rock-salt vanadium monocarbide by r2SCAN meta-GGA → crystallographic density D$_{x}$ 5.87 g/cm³, energy relative to competing phases 72 meV/atom, atomization energy per atom 6.68 eV atom⁻¹, electronic density of states at the Fermi level N(E$_{F}$) 0.54 per eV per atom [expt.: density = 5.77 g/cm³ (specific gravity), cohesive energy = 6.9 eV per atom (cubic, atomization energy from thermochemical data at 298 K)]
rhombohedral CsK$_{2}$Au$_{3}$Sb$_{2}$ (cesium potassium gold antimonide) (#166) by r2SCAN+rVV10 → crystallographic density D$_{x}$ 6.98 g/cm³, energy relative to competing phases -18 meV/atom, atomization energy per atom 3.00 eV atom⁻¹
B1 cerium antimonide by r2SCAN meta-GGA → crystallographic density D$_{x}$ 6.37 g/cm³, energy relative to competing phases -232 meV/atom, atomization energy per atom 4.67 eV atom⁻¹, electronic density of states at the Fermi level N(E$_{F}$) 0.31 per eV per atom
CaRhGa6 (P4/mmm) by r2SCAN meta-GGA → crystallographic density D$_{x}$ 6.30 g/cm³, energy relative to competing phases 12 meV/atom, atomization energy per atom 3.54 eV atom⁻¹, electronic density of states at the Fermi level N(E$_{F}$) 0.29 per eV per atom